DFT results

At the r2SCAN+rVV10 with HSE06 band edges level, a MoSeTe/MoSi2N4 heterobilayer (remark: this method failed a lab check: barrier for holes) shows a valence band discontinuity ΔEv (positive if higher in MoSi2N4) of -1.03 eV.
According to r2SCAN+rVV10 with HSE06 band edges, the cubic NaBr(110)/orthorhombic CsS(011) heterojunction, lattice match 2 has a valence band discontinuity ΔEv (positive if higher in NaBr) of -2.26 eV and a conduction band discontinuity ΔEc (positive if higher in NaBr) of 0.369 eV.
According to r²SCAN, Li3Zn2Be8B3O16 in P-4, #81 has an ε∞ (r2SCAN) of 3.05.
At the r2SCAN+rVV10 level, hexagonal V2AlC(0001) on top of cubic CaO(100) shows a minimum interfacial distance of 1.95 Å and a potential step due to the interface dipole of 3.41 eV.